ordered W₁.₅Mo₁.₅Al (No. 155), (02-21) facet by r2SCAN => workfunction 4.28 eV
SiTi (No. 198), (201) facet by r2SCAN => workfunction 4.36 eV
Ir₇Ta (No. 123), (111) facet by r2SCAN => workfunction 5.01 eV
L11 CuPt, (01-12) facet by r2SCAN => workfunction 5.31 eV
C₄Pd₂Ti₅ (No. 166), (0001) facet by r2SCAN => workfunction 4.07 eV
CuKSSe₂Ti (No. 63), (011) facet by r2SCAN => workfunction 4.51 eV
Li4Pt21Cu14 (C2/m), (001) surface by r2SCAN => workfunction 5.68 eV
Mo₆N₁₄Ti₉ (No. 193), (10-12) facet by r2SCAN => workfunction 3.70 eV